Task: estimate the r2SCAN+rVV10 result for perovskite SrHfO3 with 1 La for Sr and 1 N for O in 8 formula units (lowest arrangement found, stress-free, space group Pm) (remark: not checked against measurements).
Answer: O-projected weight of the conduction band edge 0.06